Simulation summary

Fe8Li3ZnGe4 [No. 139]
functional: PBEsol+SOC
density of states within about 0.4 eV of the Fermi level: 0.896 states/eV per atom
largest spin moment on one atom: 1.815 μB
largest orbital moment on one atom, in size: 0.044 μB

GaAl5P4As2 [No. 8], ε_biax = +1% in the (001) plane
functional: r2SCAN+rVV10
mean electron mass: 0.28 electron masses

CePdAs2 [No. 129]
functional: HSE06
remark: doubtful: it includes the strain energy of another functional's geometry
energy of formation: -1.12 eV per atom

Ba6FeCoC8 [No. 2]
functional: PBEsol
energy of formation: 0.05 eV per atom

YSc2Al2N5 [No. 160]
functional: SevenNet-0 (machine-learned potential)
shear modulus (Hill average): 76.34 GPa
Young's modulus (Hill average): 205.8 GPa
elastic constant C11: 322.4 GPa
elastic constant C12: 193.0 GPa
elastic constant C13: 140.7 GPa
elastic constant C33: 446.8 GPa

CdSc2HfO6 [No. 187]
functional: LDA
volume: 12.6 Å³ per atom

Pt3Fe2Co [No. 25]
functional: TM
density of states within about 0.2 eV of the Fermi level: 0.741 states/eV per atom
spin polarisation near the Fermi level: -56.78 %
largest spin moment on one atom: 2.846 μB

Mg3YLu2Co2Au [No. 38]
functional: PBEsol
density of states within about 0.2 eV of the Fermi level: 0.766 states/eV per atom

Mg5ZnSTe5 [No. 156]
functional: r²SCAN
energy of formation: -1.04 eV per atom

SiTe [No. 8]
functional: MN15
theoretical band gap: 1.98 eV
observed: SiTe (amorphous): optical gap 1.24 eV (mobility edge to mobility edge transition, pump-probe reflectivity)

Mn3N [P6322], +1.6% biaxial strain in the (10-10) plane
functional: r²SCAN
net moment: 2.34 μB per atom

FeCoC [No. 10], ferromagnetic alignment
functional: r²SCAN
remark: doubtful
volume: 9.4 Å³ per atom

C5H6N2O4 [No. 2]
functional: r2SCAN+D3(BJ)-ATM
remark: doubtful
mean electron mass: 3.02 electron masses

BaAg2SiS3Se [No. 8]
functional: HSE06
volume: 24.1 Å³ per atom

AgGa4AlSe8 [No. 111], with the lattice vectors of AgIn4AlSe8
functional: HSE06
mean electron mass: 0.18 electron masses

PuPt3 [No. 123]
functional: LDA
remark: not the ground state
theoretical band gap: 0.00 eV
observed: PuPt3 (AuCu3 type, Pm-3m): band gap 0 eV (metallic, no gap)